Calculated properties

Calculations on KZnHTe (P21/m) with r2SCAN+rVV10 yield a ΔEf of -0.59 eV/atom.